DFT results

crystal  space group  case  functional  remark  result  experiment
ZrRh2Ga  I4/mmm  -  HSE06  -  density of states within about 0.2 eV of the Fermi level 0.216 states/eV per atom; mean Fermi velocity 8.304 10⁵ m/s; shear modulus (Hill average) 80.57 GPa; Young's modulus (Hill average) 213.2 GPa; elastic constant C11 265.5 GPa; elastic constant C12 169.2 GPa  -
Na$_{2}$O  P4$_{2}$/mnm, no. 136  -  PBEsol  -  density 2.074 g/cm³; mean distance to the nearest neighbour 2.284 Å; lattice constant a 5.224 Å; lattice constant c 3.636 Å; mean distance from the Na site to its 3 nearest neighbours 2.295 Å  Na2O (Fm-3m): density = 2.36 g/cm³
Ni$_{2}$AuZn$_{3}$  P4/mmm, no. 123  on the lattice of Ni2AuCu3  MACE-MPA-0 (machine-learned potential)  without LO-TO splitting  top optical phonon 232 cm-1  -
Mg$_{3}$Ca  Pm-3m, no. 221  on the lattice of Mg3Y  PBEsol  -  mean distance to the nearest neighbour 3.272 Å; mean distance from the Ca site to its 12 nearest neighbours 3.272 Å  -